Simulation summary

When Br2Pb3Se3Sn in P3m1 is calculated with r²SCAN+rVV10, the computed E_gap is 0.91 eV.

We ran DFT-HSE06 on K3As in P63/mmc and found that its computed E_gap is 0.70 eV.

We ran DFT-PBEsol on PPoZr2 in R-3m and found that its computed E_gap is 0.00 eV.

When CaNa2O4Zr in P1 is calculated with PBE0, the computed E_gap is 6.02 eV.